According to hybrid DFT (HSE06), a (010) slab of Ge3STe2 (Cm) (8.1 Å thick layer) has an ionization potential of 5.05 eV.

According to DFT-PBE, the (11-20) surface of ZnSiN2 (R-3m) (7.1 Å film) has an ionization potential of 4.57 eV.